Calculated properties

According to DFT (r2SCAN), tetragonal Mn3Ge has a field gradient Vzz (Ge) of -1.45 ×10²¹ V/m², a field gradient's asymmetry (Ge) of 0.00, a quadrupole coupling size (Ge) of 6.89 MHz and a highest NQR line (Ge) of 1.15 MHz.

At the DFT (r2SCAN) level, Nb2RhAl3 (P63/mmc) shows a field gradient Vzz (Nb) of -0.41 ×10²¹ V/m², a field gradient's asymmetry (Nb) of 0.00, a quadrupole coupling size (Nb) of 3.18 MHz, a highest NQR line (Nb) of 0.529 MHz, a field gradient Vzz (Rh) of 3.33 ×10²¹ V/m² and a field gradient's asymmetry (Rh) of 0.00.

According to r2SCAN+rVV10, C10H6Br2Cl2CuI2N2 (C2/c) has a field gradient Vzz (Br) of 76.7 ×10²¹ V/m², a field gradient's asymmetry (Br) of 0.09, a quadrupole coupling size (Br) of 573 MHz, a highest NQR line (Br) of 287 MHz, a field gradient Vzz (Cl) of 12.5 ×10²¹ V/m² and a field gradient's asymmetry (Cl) of 0.34.

At the DFT (r2SCAN) level, Ba2Pd6P3 (P-62m) shows a field gradient Vzz (Ba) of 1.12 ×10²¹ V/m², a field gradient's asymmetry (Ba) of 0.00, a quadrupole coupling size (Ba) of 6.38 MHz, a highest NQR line (Ba) of 3.19 MHz, a field gradient Vzz (P) of -2.85 ×10²¹ V/m² and a field gradient's asymmetry (P) of 0.15.

According to r2SCAN+rVV10, Y6GeSe4 (Cmcm) has a field gradient Vzz (Ge) of -7.54 ×10²¹ V/m², a field gradient's asymmetry (Ge) of 0.92, a quadrupole coupling size (Ge) of 35.8 MHz and a highest NQR line (Ge) of 5.53 MHz.

At the DFT (r2SCAN) level, FeSbTe (Pmn21) shows a field gradient Vzz (Te) of 12.5 ×10²¹ V/m² and a field gradient's asymmetry (Te) of 0.21.

At the r2SCAN+rVV10 level, BaAl4Se7 (Pc) shows a field gradient Vzz (Ba) of -3.93 ×10²¹ V/m², a field gradient's asymmetry (Ba) of 0.88, a quadrupole coupling size (Ba) of 22.5 MHz and a highest NQR line (Ba) of 12.6 MHz.

According to DFT (r2SCAN), Mg2RhPd2Zn5 (P4/mbm) has a field gradient Vzz (Mg) of -2.45 ×10²¹ V/m², a field gradient's asymmetry (Mg) of 0.79, a quadrupole coupling size (Mg) of 11.8 MHz, a highest NQR line (Mg) of 3.23 MHz, a field gradient Vzz (Rh) of 2.14 ×10²¹ V/m² and a field gradient's asymmetry (Rh) of 0.00.